First-principles data

Y3Lu3Al2O2 (space group Fmmm) by OFR2 → DOS within ~0.4 eV of E_F 0.578 states/eV per atom
MgMnSe2 (space group Cm) by rev-vdW-DF2 (remark: not the ground state; doubtful: it includes the strain energy of another functional's geometry) → enthalpy of formation -0.76 eV per atom
orthorhombic GaBNP (space group Pmc21) by PBEsol → volume 11.7 Å^3/atom
tetragonal Sc2MgZn (space group P4/mmm) by PBEsol → incompressibility 61 GPa
Y6MoO12 (space group R-3), -3% uniaxial strain along [11-20] by r2SCAN → calculated min. direct gap 2.688 eV
tetragonal Hf2TaNi (space group P4/mmm) by optPBE-vdW → lowest zone-center optical phonon frequency (negative if imaginary) 87.48 1/cm
monoclinic Sc6P3TeSe2 (space group C2/m) by PBEsol → θ_D from the mean sound velocity 442.8 K
Mg2PbSiP4 (space group I-4) by r2SCAN → hole eff. mass (directional harmonic avg.) 0.348 m_0
Ta2NbMo2Rh (space group I4/mmm) by r2SCAN → DOS within ~0.4 eV of E_F 0.630 states/eV per atom, highest phonon frequency at q = 0 for the cell used in the calculation 263.8 1/cm, mixing energy relative to Ta3Mo2Rh and Nb3Mo2Rh in the P4/mmm structure 0.893 meV/atom
tetragonal RbK4CuO2Te (space group P4/mmm), fixed RbK4CuO2Se cell by vdW-DF-cx → calculated E_g 1.21 eV
hexagonal MgMo4AlC2 (space group P-6m2) by r2SCAN → 300 K lattice-scattering resistivity in the basal plane 15.01 μΩ cm, 300 K lattice-scattering resistivity along c 51.58 μΩ cm, electron-phonon coupling strength λ 0.373, electron mean free path (EMFP) at 300 K 6.478 nm
tetragonal Mg4ZrAg (space group P4/mmm) by PET-MAD-S 1.6 (machine-learned potential) → enthalpy of formation -0.07 eV per atom
orthorhombic Ge2SiC (space group Pmm2), -1.5% biaxial strain parallel to (001) by r2SCAN (remark: doubtful: the k-mesh, or the interpolation on it, may be too coarse) → volume 15.6 Å^3/atom
cubic AuSnSb (space group F-43m) by PBEsol → lowest zone-center optical phonon frequency (negative if imaginary) 91.85 1/cm
Sc2SnGeO7 (space group Cm) by PBEsol → volume 13.3 Å^3/atom
tetragonal CdGaSn2 (space group P4/mmm) by r2SCAN+D3(BJ) → enthalpy of formation 0.16 eV per atom
monoclinic NaZrAsO5 (space group C2/c) by PBEsol → θ_D from the mean sound velocity 421.0 K
Mg3ZnSi2O8 (space group R-3m) by PBEsol (remark: without LO-TO splitting) → top zone-centre optical mode 808 1/cm
hexagonal IrGe2 (space group P6/mmm) by HISS+SOC → volume 15.7 Å^3/atom
cubic Ba2TiSnO6 (space group Fm-3m) by SevenNet-l3i5 (machine-learned potential) → enthalpy of formation -2.65 eV per atom
tetragonal KLi2VO4 (space group I-42m) by SOGGA11 (remark: doubtful: it relaxed to a cell whose proportions differ from the given one's by over 8%) → calculated E_g 3.81 eV
tetragonal AgZnAsO4 (space group I-4) by r2SCAN → volume 14.6 Å^3/atom
tetragonal LaLu2Cu (space group P4mm) by HSE06 → lowest zone-center optical phonon frequency (negative if imaginary) 59.79 1/cm
orthorhombic HgZn3S2Se2 (space group Cmm2) by r2SCAN → volume 22.6 Å^3/atom
orthorhombic La2Ag2ZnHgGa4 (space group C222) by PBEsol → calculated E_g 0.00 eV
MgSnO3 (space group P21/m), +3% biaxial strain in the (001) plane, other dimensions held by HSE06+D3(BJ) (remark: without LO-TO splitting) → top zone-centre optical mode 755 1/cm
hexagonal LuAuO2 (space group P63/mmc) by HSE06 (remark: doubtful) → hole eff. mass (directional harmonic avg.) 0.681 m_0
Rb2CdCl4 (space group I4/mmm) by v2-sregTM → calculated min. direct gap 3.962 eV
rhombohedral PbCaS2 (space group R-3m) by PET-OMat-S (machine-learned potential) → incompressibility 53 GPa
orthorhombic LuNbO4 (space group Pban) by PBEsol (remark: doubtful) → effective mass of electrons 2.98 m_0
rhombohedral BiSb3S2Te4 (space group R3m) by r2SCAN+D3(BJ) → enthalpy of formation -0.20 eV per atom
rhombohedral Mo2SSe2Te (space group R3m) by r2SCAN+D3(BJ) → effective mass of electrons 0.63 m_0